Computed values

Calculations on cadmium replacing lanthanum (Cd_La) in La2CuO4 (lanthanum cuprate) (Cmce) (1 out of 8) with hybrid DFT (HSE06) yield a density of states N(E) averaged over approximately E_F ± 0.4 eV of 0.112 states/eV per atom. Calculations on neutral interstitial sulfur (S_i) in Mg2In3MnS8 (R-3m) (calculated in a cell of 28 atoms) with DFT-PBEsol yield a density of states N(E) averaged over approximately E_F ± 0.4 eV of 0.146 states/eV per atom, a near-E_F spin polarization of 57.63 %, a total spin moment per cell of 8 μB and a highest spin moment of any atom of 3.554 μB. With r2SCAN+D3(BJ), we obtain for SrAg2RhF8 (P2/m) a density of states N(E) averaged over approximately E_F ± 0.4 eV of 0.408 states/eV per atom, a near-E_F spin polarization of -50.31 % and a highest spin moment of any atom of 0.280 μB. Calculations on La2GaAl4Si (Amm2) with DFT-PBEsol (remark: doubtful) yield a density of states N(E) averaged over approximately E_F ± 0.4 eV of 0.326 states/eV per atom and an alloy formation enthalpy from the Amm2 parent compounds La2GaAl5 and La2GaSi5 of -25.74 meV/atom. Calculations on a neutral La vacancy (14-fold site) in La5In2As (I4/mcm) (32-atom cell) with vdW-DF2 yield a density of states N(E) averaged over approximately E_F ± 0.4 eV of 0.989 states/eV per atom. With optB88-vdW, we obtain for Mg2NiAg (Fm-3m) a density of states N(E) averaged over approximately E_F ± 0.4 eV of 0.418 states/eV per atom. Calculations on germanium replacing indium (Ge_In) (8-fold site) in Sr3Mg2In9 (C2/m) (1 out of 18) with SG4 yield a density of states N(E) averaged over approximately E_F ± 0.4 eV of 0.391 states/eV per atom. Calculations on platinum replacing iridium (Pt_Ir) (site 1 of 2) in Sc2Ir3Rh3B4 (P2/m) (1 out of 6) with BEEF-vdW yield a density of states N(E) averaged over approximately E_F ± 0.4 eV of 0.414 states/eV per atom. With DFT (r2SCAN), we obtain for a neutral copper-on-aluminum antisite (Cu_Al) (12-fold site) in IrCu2Al4 (Cmmm) (calculated in a cell of 28 atoms) a density of states N(E) averaged over approximately E_F ± 0.4 eV of 0.236 states/eV per atom. Calculations on Sc4H11F (Cm) with DFT-PBEsol yield a density of states N(E) averaged over approximately E_F ± 0.4 eV of 0.049 states/eV per atom. With SCAN+rVV10, we obtain for Ti2Pt9Pd (P4/mmm) a density of states N(E) averaged over approximately E_F ± 0.4 eV of 0.722 states/eV per atom. Calculations on tin replacing indium (Sn_In) in Mg2Rh3In (P4/mmm) (1 out of 4) with LDA+SOC yield a density of states N(E) averaged over approximately E_F ± 0.4 eV of 0.490 states/eV per atom. With hybrid DFT (HSE06), we obtain for tantalum replacing yttrium (Ta_Y) (16-fold site) in Y3Cu7Zn2 (C2/m) (1 out of 9) a density of states N(E) averaged over approximately E_F ± 0.4 eV of 0.478 states/eV per atom. With DFT (LDA), we obtain for chlorine replacing boron (Cl_B) in BaIr2B2 (I4/mmm) (1 out of 10) a density of states N(E) averaged over approximately E_F ± 0.4 eV of 0.308 states/eV per atom. With mTASK, we obtain for a neutral yttrium-site vacancy (V_Y) (8-fold site) in Y4Rh3Au (P4/mmm) (calculated in a cell of 32 atoms) a density of states N(E) averaged over approximately E_F ± 0.4 eV of 0.480 states/eV per atom. Calculations on a neutral magnesium-on-antimony antisite (Mg_Sb) (4-fold site) in Sr2MgIr4Sb3 (P-4m2) (calculated in a cell of 30 atoms) with MS-PBEl yield a density of states N(E) averaged over approximately E_F ± 0.4 eV of 0.484 states/eV per atom. With DFT (LDA), we obtain for a neutral yttrium-on-gold antisite (Y_Au) (next to 3 Au, 5 Ga and 2 Y) in YAu3Ga2 (P-1) (calculated in a cell of 24 atoms) a density of states N(E) averaged over approximately E_F ± 0.4 eV of 0.400 states/eV per atom. Calculations on MnCo4In (F-43m) with DFT (r2SCAN) yield a density of states N(E) averaged over approximately E_F ± 0.4 eV of 0.833 states/eV per atom, a near-E_F spin polarization of -60.16 % and a highest spin moment of any atom of 3.834 μB. With hybrid DFT (HSE06), we obtain for Zr5TaSb2 (C2/c) a density of states N(E) averaged over approximately E_F ± 0.4 eV of 0.618 states/eV per atom. Calculations on AuInSSe (Cm) with PBEsol+D3(BJ) yield a density of states N(E) averaged over approximately E_F ± 0.4 eV of 0.247 states/eV per atom. With hybrid DFT (HSE06), we obtain for a neutral bismuth-on-palladium antisite (Bi_Pd) in Pt4Pd4Bi (I4/mmm) (calculated in a cell of 27 atoms) a density of states N(E) averaged over approximately E_F ± 0.4 eV of 0.561 states/eV per atom. With DFT (r2SCAN), we obtain for TiMo3S6Se2 (Pmm2) a density of states N(E) averaged over approximately E_F ± 0.4 eV of 0.335 states/eV per atom. Calculations on NbV3S8 (Imm2) with r2SCAN+D3(BJ) yield a density of states N(E) averaged over approximately E_F ± 0.4 eV of 0.303 states/eV per atom, a near-E_F spin polarization of -46.16 % and a highest spin moment of any atom of 1.155 μB. With r2SCAN+rVV10, we obtain for In substituting for Pd (site 2 of 2) in PtPd3Te8 (P-3m1) (1 in 9) a density of states N(E) averaged over approximately E_F ± 0.4 eV of 0.412 states/eV per atom. Calculations on magnesium replacing tantalum (Mg_Ta) (site 3 of 3) in TaSe2 (tantalum diselenide) (P-6m2) (1 out of 16) with optPBE-vdW yield a density of states N(E) averaged over approximately E_F ± 0.4 eV of 0.633 states/eV per atom. Calculations on boron replacing carbon (B_C) in antiperovskite Co3SnC (1 out of 7) with DFT (r2SCAN) yield a density of states N(E) averaged over approximately E_F ± 0.4 eV of 0.442 states/eV per atom, a near-E_F spin polarization of -31.47 %, a total spin moment per cell of 20.34 μB and a highest spin moment of any atom of 1.023 μB. Calculations on gold replacing platinum (Au_Pt) in Zr4PtGa3 (Pmm2) (1 out of 4) with optB86b-vdW yield a density of states N(E) averaged over approximately E_F ± 0.4 eV of 0.735 states/eV per atom. Calculations on Ca2LaSe3 (P-3m1) with mBEEF yield a density of states N(E) averaged over approximately E_F ± 0.4 eV of 0.337 states/eV per atom. Calculations on silver replacing iridium (Ag_Ir) (14-fold site) in Sc2Ir5P2 (P4/mmm) (1 out of 20) with r2SCAN+SOC yield a density of states N(E) averaged over approximately E_F ± 0.4 eV of 0.309 states/eV per atom. With DFT (r2SCAN), we obtain for a neutral Sn vacancy (site 2 of 3) in SnSi3 (P3m1) (36-atom cell) a density of states N(E) averaged over approximately E_F ± 0.4 eV of 0.176 states/eV per atom. With DFT-PBEsol, we obtain for vanadium replacing chromium in Ti2CrCN2 (I4mm) (11.1% V-doped) (remark: not the ground state; doubtful) a density of states N(E) averaged over approximately E_F ± 0.4 eV of 0.374 states/eV per atom, a near-E_F spin polarization of 4.08 %, a total spin moment per cell of 16.6 μB and a highest spin moment of any atom of 1.985 μB. With hybrid DFT (HSE06), we obtain for Sc4Ru2GaSn (R-3m) a density of states N(E) averaged over approximately E_F ± 0.4 eV of 0.391 states/eV per atom.